Calculations on MgSnZr2 (I4/mmm) with r2SCAN meta-GGA yield an E_f of -0.36 eV per atom. Calculations on K2PdSb2 (Cmcm) with r2SCAN+rVV10 yield an E_f of -0.57 eV per atom. Calculations on CdCl4CsK (P21/m) with r2SCAN+rVV10 yield an E_f of -1.92 eV per atom. With r2SCAN meta-GGA, we obtain for Na2Pb3ZrS6 (C2/m) an E_f of -1.16 eV per atom. With r2SCAN meta-GGA, we obtain for BiPt9Zr2 (P4/mmm) an E_f of -0.74 eV per atom. With r2SCAN+rVV10, we obtain for Fr2HCl (R-3m) an E_f of -1.22 eV per atom. With r2SCAN meta-GGA, we obtain for InNbO6Sr2 (P21/c) an E_f of -2.90 eV per atom. With r2SCAN meta-GGA, we obtain for As2C2HfNb3 (P3m1) an E_f of -0.85 eV per atom. With r2SCAN meta-GGA, we obtain for IrLaPt (Imma) an E_f of -0.96 eV per atom. With r2SCAN meta-GGA, we obtain for Mg8Al3 (P-1) an E_f of 0.02 eV per atom. Calculations on B5Ir2RhW2 (Imm2) with r2SCAN meta-GGA yield an E_f of -0.38 eV per atom. With r2SCAN+rVV10, we obtain for BiNaSe3Sr (P21/m) an E_f of -1.34 eV per atom. Calculations on TaF5 (tantalum pentafluoride) (Pnma) with r2SCAN+rVV10 yield an E_f of -3.46 eV per atom. In experiments on TaF5 (C2/m), the formation enthalpy is -1904 kJ/mol (298 K, fluorine bomb calorimetry). Calculations on L1₂-ordered AgPd3 with r2SCAN meta-GGA yield an E_f of -0.03 eV per atom. With r2SCAN meta-GGA, we obtain for Mg2Pd2Sc3 (C2/m) an E_f of -0.50 eV per atom. Calculations on V3SiC2 (P63/mmc) with r2SCAN meta-GGA yield an E_f of -0.57 eV per atom.